DFT results

BEEF-vdW predicts that LiNi3 [I4/mmm] has a total magnetic moment per atom of 0.35 μ_B/atom.